Formula; Case; Method; Remark; Result
amorphous In-Zn-O with In:Zn = 1:5; "O atom (bonded to 4 Zn; 3.33 Å from the defect) at an O vacancy (charge +2; the missing O was bonded to 4 Zn; nearest metals Zn at 2.0 Å, Zn at 2.1 Å, Zn at 2.3 Å, Zn at 2.5 Å and Zn at 3.3 Å)"; DFT-r2SCAN; "such values missed their lab check; a learned potential made the glass; includes a lasting rearrangement of the glass; the sign means little, as η is near 1"; "nuclear quadrupole coupling constant C_Q of ¹⁷O 2.88 MHz; asymmetry ηQ of the quadrupole coupling tensor 1"
amorphous oxide with a metal composition of In:Ga:Zn = 1:1:4; "O atom (bonded to 2 In and 2 Zn; 2.52 Å from the defect) at interstitial H (charge -1; as H on metal; nearest metals Zn at 1.9 Å, In at 1.9 Å, Zn at 2.2 Å, Zn at 2.5 Å and Zn at 3.2 Å)"; HSE06 on r²SCAN geometries; "such values missed their lab check; a learned potential made the glass; usually not the lowest form at this charge; includes a lasting rearrangement of the glass"; nuclear quadrupole coupling constant C_Q of ¹⁷O -1.96 MHz